Calculated properties

Sr2CuAl (space group R3m); PET-OMat-S (machine-learned potential); Voigt–Reuss–Hill shear modulus: 10.29 GPa; modulus of elasticity (Hill average): 27.23 GPa; elastic stiffness c11: 47.35 GPa; elastic stiffness c12: 25.40 GPa; elastic stiffness c13: 14.88 GPa; elastic stiffness c33: 33.54 GPa
BeHg4Se5 (space group I-4); PET-OMAD-S+D3(BJ) (machine-learned potential); Voigt–Reuss–Hill shear modulus: 17.27 GPa; modulus of elasticity (Hill average): 47.20 GPa; elastic stiffness c11: 75.80 GPa; elastic stiffness c12: 46.29 GPa; elastic stiffness c13: 53.08 GPa; elastic stiffness c33: 74.29 GPa
HgZn2S2Te (space group P3m1); Stillinger-Weber (force field); Voigt–Reuss–Hill shear modulus: 28.01 GPa; modulus of elasticity (Hill average): 76.20 GPa; elastic stiffness c11: 146.2 GPa; elastic stiffness c12: 79.59 GPa; elastic stiffness c13: 65.01 GPa; elastic stiffness c33: 116.1 GPa
Sr2CaO3 (space group P-3m1); PET-OMAD-S (machine-learned potential); Voigt–Reuss–Hill shear modulus: 60.31 GPa; modulus of elasticity (Hill average): 149.4 GPa; elastic stiffness c11: 172.7 GPa; elastic stiffness c12: 56.67 GPa; elastic stiffness c13: 57.02 GPa; elastic stiffness c33: 171.6 GPa
ordered Y2Se0.5S2.5 (space group P-1); DFT (PBEsol); Voigt–Reuss–Hill shear modulus: 31.21 GPa; modulus of elasticity (Hill average): 78.86 GPa; ω_max(Γ) of the simulation cell: 305.9 cm^-1; formation energy referenced to the C2/c phases of Y2Se3 and Y2S3: -3.332 meV atom⁻¹; Poisson's ratio νH in the Hill approximation: 0.264; polycrystalline longitudinal sound velocity: 5.018 km s⁻¹
CaScCu2Pb2 (space group P-3m1); MACE-MPA-0 (machine-learned potential); Voigt–Reuss–Hill shear modulus: 28.49 GPa; modulus of elasticity (Hill average): 72.03 GPa; elastic stiffness c11: 124.0 GPa; elastic stiffness c12: 38.33 GPa; elastic stiffness c13: 31.33 GPa; elastic stiffness c33: 52.28 GPa
MgPdZn2 (space group P4/mmm); SevenNet-0 (machine-learned potential); Voigt–Reuss–Hill shear modulus: 18.73 GPa; modulus of elasticity (Hill average): 52.95 GPa; elastic stiffness c11: 115.7 GPa; elastic stiffness c12: 104.6 GPa; elastic stiffness c13: 86.59 GPa; elastic stiffness c33: 133.2 GPa
Ca3Cd2P4 (space group C2/m); HSE06 hybrid DFT; Voigt–Reuss–Hill shear modulus: 23.97 GPa; modulus of elasticity (Hill average): 62.99 GPa; Poisson's ratio νH in the Hill approximation: 0.314; polycrystalline longitudinal sound velocity: 4.786 km s⁻¹; aggregate shear-wave velocity VS: 2.492 km s⁻¹; elastic-constant Debye temperature TD: 294.4 K
Zn7S2Se3Te2 (space group R3m); PET-MAD-S 1.6+D3(BJ) (machine-learned potential); Voigt–Reuss–Hill shear modulus: 29.47 GPa; modulus of elasticity (Hill average): 76.31 GPa; elastic stiffness c11: 107.2 GPa; elastic stiffness c12: 41.16 GPa; elastic stiffness c13: 35.96 GPa; elastic stiffness c33: 117.8 GPa
Sr2Cd2SiGe (space group P4mm); MACE-MPA-0 (machine-learned potential); Voigt–Reuss–Hill shear modulus: 23.18 GPa; modulus of elasticity (Hill average): 59.10 GPa; elastic stiffness c11: 78.13 GPa; elastic stiffness c12: 26.57 GPa; elastic stiffness c13: 28.92 GPa; elastic stiffness c33: 68.86 GPa
Pb3Ge11 (space group R3m); PET-OMAD-S (machine-learned potential); Voigt–Reuss–Hill shear modulus: 22.15 GPa; modulus of elasticity (Hill average): 57.90 GPa; elastic stiffness c11: 80.98 GPa; elastic stiffness c12: 33.08 GPa; elastic stiffness c13: 32.16 GPa; elastic stiffness c33: 93.29 GPa
CsLi2ScBr6 (space group R-3); PET-MAD-S 1.6 (machine-learned potential); Voigt–Reuss–Hill shear modulus: 7.09 GPa; modulus of elasticity (Hill average): 18.18 GPa; elastic stiffness c11: 30.32 GPa; elastic stiffness c12: 8.44 GPa; elastic stiffness c13: 6.68 GPa; elastic stiffness c33: 22.52 GPa